Calculated properties

1. Hg6S2TeSe3 in P1: CAM-B3LYP (remark: doubtful: the cells may be in different spin or electronic states, so their differences needn't come from the stated change) computed energy band gap 2.4 eV
2. barium zirconium manganese oxide (Ba2ZrMnO6) in Fm-3m: r²SCAN (remark: not the ground state) computed energy band gap 2.1 eV
3. titanium selenide (Ti3Se2) in I4/mmm: HSE computed energy band gap 0.0 eV
4. intermetallic Y3IrZn2 in P4/mmm: r2SCAN+D3(BJ)-ATM computed energy band gap 0.0 eV
5. Cd2Mg2SSe3 in P3m1: M05-2X computed energy band gap 4.5 eV
6. yttrium ruthenium palladium silicide (YRuPdSi2) in I-4m2: GGA-PBEsol computed energy band gap 0.0 eV
7. TlKGeCl6 in F-43m, constrained to the CsKGeCl6 lattice: r2SCANh computed energy band gap 3.3 eV
8. Pd6Pt2Ag in Immm: r²SCAN computed energy band gap 0.0 eV
9. As2O3 in Pnma: mBEEF computed energy band gap 2.6 eV; vs experiment: As2O3 (phase not stated): band gap = 4.0 eV (approximate value)
10. intermetallic Ti5In in P-62m, +1% equibiaxial strain in (0001), other strain components zero: HSE computed energy band gap 0.0 eV
11. Ba2Br5 in Ibam, -2.25% biaxial strain in the (001) plane: HSE12s computed energy band gap 0.0 eV
12. GaSe in Fm-3m: OFR2 computed energy band gap 0.0 eV; vs experiment: GaSe (layered): band gap = 2.05 eV (300 K, direct)
13. ordered Cd0.5Zn0.5Te in R3m: DD-r2SCANH computed energy band gap 1.8 eV
14. Fe2Co in I4/mmm, at 12 GPa: HSE computed energy band gap 0.0 eV
15. gold fluoride (AuF2) in Cmce, +2% [001] uniaxial strain: HISS computed energy band gap 0.0 eV
16. ordered Cd0.5Mg0.5S0.75Se0.25 in Pmm2, under 1 GPa pressure: LDA computed energy band gap 1.6 eV
17. TaNO in I41md, -0.75% biaxial strain in the (001) plane: WC computed energy band gap 1.6 eV; vs experiment: unstrained TaNO (P21/c): band gap = 2.4 eV (powder, metal-loaded photocatalyst)
18. VMoP2 in Pmm2, 3 + 3 superlattice: HSE computed energy band gap 0.0 eV
19. MgNa2SiS4 in I-42m: DD-r2SCANH computed energy band gap 5.3 eV
20. zinc-blende BeS in F-43m: HSE computed energy band gap 4.1 eV; vs experiment: band gap = 5.5 eV
21. ordered Sn0.5Ge0.5 in P-6m2, -0.75% [0001] uniaxial strain: r²SCAN computed energy band gap 0.0 eV
22. NO2 in Im-3, under 4 GPa pressure: GLLB-SC computed energy band gap 4.5 eV
23. ordered In0.75Al0.25As in R3m: HISS computed energy band gap 1.3 eV
24. francium thallium niobium sulfide (FrTl2NbS4) in I-42m: HSE computed energy band gap 3.4 eV